We ran r²SCAN on CaLaCuS3 (Pnma) and found that its E(VB) − E(VB−1) is 0.17 eV.

When orthorhombic NiCu₂S₃ (#44) is calculated with r²SCAN, the electric field gradient (EFG) V_zz at copper nuclei is -0.45 ×10²¹ V/m², the Cu quadrupolar asymmetry parameter η_Q is 0.77, the Cu quadrupolar coupling constant C_Q (absolute value) is 2.39 MHz, the highest pure quadrupole resonance frequency of copper is 1.31 MHz, the electric field gradient (EFG) V_zz at nickel nuclei is -1.17 ×10²¹ V/m² and the Ni quadrupolar asymmetry parameter η_Q is 0.33.

When rhombohedral ZrBi₃Ag₃Se₈ (#166) is calculated with r2SCAN+rVV10, the hole effective mass in the ab plane is 0.19 m_0 and the hole mass parallel to the c-axis is 0.44 m_0.

When monoclinic PdAg₂F₈ (#14) is calculated with r²SCAN, the m_h at 15° to [100] is 2.6 m_0, the hole mass 15° off the ab-plane normal is 7.8 m_0 and the m_h* (∥ b) is 26 m_0.

When orthorhombic PaBr₂Cl (#44) is calculated with r2SCAN+rVV10, the magnetization M is 0.0 μB/atom.

When orthorhombic AlRh₅ (#65) is calculated with r²SCAN, the Re(ε) at 633 nm is -20 and the ε″(633 nm) is 33.

When cubic RuLu (#221) is calculated with r²SCAN (remark: metallic, and in good metals electrons carry most of the heat), the Wiedemann–Franz electronic thermal conductivity at 300 K is 100 W m-1 K-1, the Pugh's ductility index (B/G) is 2.40, the longitudinal elastic wave velocity (v_l) is 4.10 km s⁻¹, the transverse sound velocity is 2.12 km s⁻¹, the Debye velocity is 2.37 km s⁻¹, the Debye characteristic temperature is 269 K and the κ_L,min is 0.67 W m-1 K-1.

When tetragonal Pd₂Mg₉La (#141) is calculated with r²SCAN, the Drude plasma energy ħΩ_p is 2.85 eV, the rms electron group velocity at E_F is 3.23 ×10⁵ m/s, the electrical resistivity times electron MFP is 22.1 ×10⁻¹⁶ Ω m², the ω_p,min is 2.64 eV, the plasma frequency along the direction where it is highest is 2.94 eV and the ρλ product along the best axis is 21.1 ×10⁻¹⁶ Ω m².